Calculations on the gas-phase silylation In(CH3)3 + Si2H6 → In(SiH3)(CH3)2 + SiH3CH3 with ωB97X-D3(BJ) yield a reaction entropy at 298 K and 1 bar of 0.6 J/(mol K) and a zero-point contribution to the reaction enthalpy of 3.5 kJ/mol.
Calculations on O on Se's site next to P on Se's site in 2H-WSe2 (P63/mmc) (2H polytype, at the measured lattice, charge -1, atom: P with 3 W at 2.44 Å and 1 O at 2.81 Å, part of the defect) with HSE06 ΔSCF on r²SCAN geometries (remark: such values missed their lab check, which had only other elements) yield a core-level P 2p binding-energy shift (relative to P on Se's site at charge -1) of 0.05 eV.